orthorhombic plumbous oxide (space group Aem2) was studied in r2SCAN+rVV10, where its theoretical density equals 9.69 g/cc, its ΔE vs. competing phases equals 12 meV/atom and its cohesive energy Ec equals 4.24 eV/atom. In the lab, PbO (phase not stated) shows a density of 9.5 g/cm³ (given as specific gravity) and a cohesive energy of 661.5 kJ/mol (298 K).
orthorhombic CsK2VSe4 (space group Pnma) was studied in r2SCAN+rVV10, where its theoretical density equals 3.73 g/cc, its ΔE vs. competing phases equals -4 meV/atom and its cohesive energy Ec equals 3.57 eV/atom.
tetragonal Mo8Si15Sb (space group P4mm) was studied in r2SCAN, where its theoretical density equals 6.59 g/cc, its ΔE vs. competing phases equals 75 meV/atom, its cohesive energy Ec equals 5.27 eV/atom and its total DOS at the Fermi energy equals 0.14 per eV per atom.
rhombohedral RaB2O4 (space group R-3) was studied in r2SCAN+rVV10, where its theoretical density equals 4.96 g/cc, its ΔE vs. competing phases equals -7 meV/atom and its cohesive energy Ec equals 6.55 eV/atom.
tetragonal ordered HgGe0.5Si0.5P2 (space group I-4) was studied in r2SCAN, where its theoretical density equals 5.97 g/cc, its ΔE vs. competing phases equals 4 meV/atom and its cohesive energy Ec equals 2.94 eV/atom.
triclinic FeGe16Si6O44(PO4) (space group P1) was studied in r2SCAN, where its theoretical density equals 3.78 g/cc, its ΔE vs. competing phases equals 61 meV/atom and its cohesive energy Ec equals 5.34 eV/atom.
CaCo2Si2 (space group Pnma) was studied in r2SCAN, where its theoretical density equals 4.53 g/cc, its ΔE vs. competing phases equals 238 meV/atom, its cohesive energy Ec equals 4.48 eV/atom and its total DOS at the Fermi energy equals 0.65 per eV per atom.
tetragonal Li2IrB2 (space group P4/mbm) was studied in r2SCAN, where its theoretical density equals 7.07 g/cc, its ΔE vs. competing phases equals 456 meV/atom, its cohesive energy Ec equals 4.52 eV/atom and its total DOS at the Fermi energy equals 0.36 per eV per atom.
Within r2SCAN, monoclinic EuY17Ga5SiO36 (space group Cm) is found to have a theoretical density of 5.43 g/cc, a ΔE vs. competing phases of 17 meV/atom and a cohesive energy Ec of 6.68 eV/atom.
Within r2SCAN, orthorhombic barium monosilicide (space group Pnma) is found to have a theoretical density of 4.39 g/cc, a ΔE vs. competing phases of 11 meV/atom, a cohesive energy Ec of 3.87 eV/atom and a total DOS at the Fermi energy of 0.18 per eV per atom. In experiments on BaSi (Cmcm), the density is 4.433 g/cm³ (X-ray).
Within r2SCAN, orthorhombic IrIn3 (space group Pnma) is found to have a theoretical density of 10.66 g/cc, a ΔE vs. competing phases of -24 meV/atom, a cohesive energy Ec of 3.85 eV/atom and a total DOS at the Fermi energy of 0.37 per eV per atom.
Within r2SCAN+U+rVV10, orthorhombic potassium vanadium trioxide (space group Pbcm) is found to have a theoretical density of 3.02 g/cc and a ΔE vs. competing phases of -20 meV/atom. In experiments on it, the density is 2.9 g/cm³ (orthorhombic, directly measured).
Within r2SCAN, rhombohedral Sc5As4Se (space group R3m) is found to have a theoretical density of 4.84 g/cc, a ΔE vs. competing phases of 33 meV/atom, a cohesive energy Ec of 5.07 eV/atom and a total DOS at the Fermi energy of 0.28 per eV per atom.
Within r2SCAN+U, rhombohedral NiPdF6 (space group R-3) is found to have a theoretical density of 4.94 g/cc and a ΔE vs. competing phases of -74 meV/atom.
Within r2SCAN, rhombohedral Ba2PbB6O12 (space group R-3) is found to have a theoretical density of 4.36 g/cc, a ΔE vs. competing phases of 6 meV/atom and a cohesive energy Ec of 6.40 eV/atom.
Within r2SCAN, monoclinic potassium pyrosulphate (space group C2/c) is found to have a theoretical density of 2.58 g/cc, a ΔE vs. competing phases of -61 meV/atom and a cohesive energy Ec of 4.31 eV/atom. Experimentally, it has a density of 2.512 g/cm³ (monoclinic).
Within optB86b-vdW, Al7Ge13Si4Te8 (space group P3m1) is found to have a theoretical density of 4.42 g/cc, a ΔE vs. competing phases of 50 meV/atom and a total DOS at the Fermi energy of 0.11 per eV per atom.
Zr2Ni7 (space group C2/m) was studied in r2SCAN, where its theoretical density equals 8.67 g/cc, its ΔE vs. competing phases equals -6 meV/atom, its cohesive energy Ec equals 5.29 eV/atom and its total DOS at the Fermi energy equals 0.79 per eV per atom.
orthorhombic CsBaSb (space group Pnma) was studied in r2SCAN+rVV10, where its theoretical density equals 4.59 g/cc, its ΔE vs. competing phases equals -42 meV/atom and its cohesive energy Ec equals 2.95 eV/atom.
GaB6 (space group R-3m) was studied in r2SCAN, where its theoretical density equals 3.30 g/cc, its ΔE vs. competing phases equals 137 meV/atom, its cohesive energy Ec equals 5.57 eV/atom and its total DOS at the Fermi energy equals 0.12 per eV per atom.
tetragonal BaCa8La2Y2Hf16Cu6Te12Se (space group P4/mmm) was studied in r2SCAN, where its theoretical density equals 7.63 g/cc, its cohesive energy Ec equals 5.00 eV/atom and its total DOS at the Fermi energy equals 0.334 per eV per atom.
Within r2SCAN, monoclinic RbGa4O(OH)3F8 (space group Cm) is found to have a theoretical density of 3.69 g/cc, a ΔE vs. competing phases of 51 meV/atom and a cohesive energy Ec of 4.20 eV/atom.
Within r2SCAN, cubic RhGaAl (space group F-43m) is found to have a theoretical density of 6.69 g/cc, a cohesive energy Ec of 4.56 eV/atom and a total DOS at the Fermi energy of 0.465 per eV per atom.
Cu2WMoO8 (space group C2/m) was studied in r2SCAN, where its theoretical density equals 5.55 g/cc, its ΔE vs. competing phases equals 66 meV/atom and its cohesive energy Ec equals 5.33 eV/atom.